Simulation summary

cubic LiTaIrAl in F-43m, cubic by r²SCAN -> calculated minimum vertical band gap 1.600 eV
tialite (aluminum titanate), (100) biaxial strain, ε = -0.75% by DD-r2SCANH -> calculated minimum vertical band gap 6.164 eV
TlAlF4 in P4/mmm by HSE -> calculated minimum vertical band gap 5.567 eV
monoclinic Cs2Cd2SSe2 in C2/m, monoclinic, (100) biaxial strain, ε = -2% by HSE -> calculated minimum vertical band gap 2.334 eV, strain energy 3.391 meV per atom, average in-plane normal stress (+ tensile, − compressive) -0.812 GPa